Calculated properties

compound & space group & system & method & surface energy [J m⁻²] \\
\hline
Ag2GeS3 (100) surface & Cmc21 & 5.8-Å-thick slab & DFT (PBEsol) & 0.2 \\
antifluorite PbMg2 (110) surface & - & 9.8-Å-thick slab & DFT (PBE) & 0.5 \\
FeB (001) surface & Pnma & 9.9-Å-thick slab & DFT (PBEsol) & 3.3 \\
ordered PbSe0.5Te0.5 (110) surface & P4mm & 9.5-Å-thick slab & PET-MAD-S 1.6 (machine-learned potential) & 0.2 \\